CoAl (space group R-3m) was studied in DFT-LDA, where its near-Fermi-level density of states (DOS, window half-width ≈ 0.2 eV) equals 0.971 states/eV per atom, its mean Fermi speed equals 3.342 10⁵ m/s, its spin polarization near the Fermi level equals -12.40 % and its maximum site-projected spin moment equals 0.516 μB.
Within PBEsol+D3(BJ), a (0 0 1) slab of Au₃Cd₂ (space group C2/m) (14.2 Å film) is found to have a near-Fermi-level density of states (DOS, window half-width ≈ 0.2 eV) of 0.257 states/eV per atom.
Within DFT (PBEsol), the (100) surface of Au3In (space group I4/mmm) (6.2 Å film) (remark: doubtful) is found to have a near-Fermi-level density of states (DOS, window half-width ≈ 0.2 eV) of 0.343 states/eV per atom.
Within DFT (PBEsol), a (010) film of PdNiSi2 (about 12 Å thick (on the ordered crystal's own axes), with Ir for the outermost Pd) is found to have a near-Fermi-level density of states (DOS, window half-width ≈ 0.2 eV) of 0.392 states/eV per atom.
AgIn (space group P-6m2) was studied in DFT (PBEsol), where its near-Fermi-level density of states (DOS, window half-width ≈ 0.2 eV) equals 0.281 states/eV per atom and its mean Fermi speed equals 11.25 10⁵ m/s.
A (10-10) slab of AuCu₃Sn₄ (space group P-3m1) (3.6 Å film) was studied in DFT (r2SCAN) (remark: doubtful), where its near-Fermi-level density of states (DOS, window half-width ≈ 0.2 eV) equals 0.439 states/eV per atom.
A (0 1 0) slab of HfTiGe₂ (space group Amm2) (7.6 Å film) was studied in DFT-LDA, where its near-Fermi-level density of states (DOS, window half-width ≈ 0.2 eV) equals 0.786 states/eV per atom.
A (1 0 0) slab of CaPd₂Si₂ (space group I4/mmm) (6.2 Å film) was studied in DFT (PBEsol) (remark: doubtful), where its near-Fermi-level density of states (DOS, window half-width ≈ 0.2 eV) equals 0.587 states/eV per atom.
The (100) surface of RuCoNiCu (space group I-4m2) (5.3 Å film) was studied in DFT (r2SCAN), where its near-Fermi-level density of states (DOS, window half-width ≈ 0.2 eV) equals 1.636 states/eV per atom.
A (0 1 0) slab of TiSi (space group Cmmm) (12.5 Å film) was studied in DFT-LDA, where its near-Fermi-level density of states (DOS, window half-width ≈ 0.2 eV) equals 0.701 states/eV per atom.
A (1 0 0) slab of Ni₃Fe (space group Pmmn) (4.1 Å film) was studied in DFT (PBE), where its near-Fermi-level density of states (DOS, window half-width ≈ 0.2 eV) equals 1.286 states/eV per atom, its spin polarization near the Fermi level equals -70.34 % and its maximum site-projected spin moment equals 2.929 μB.
A (1 1 1) slab of fluorite-type CoSi₂ (space group Fm-3m) (9.2 Å film) was studied in optB86b-vdW, where its near-Fermi-level density of states (DOS, window half-width ≈ 0.2 eV) equals 0.722 states/eV per atom.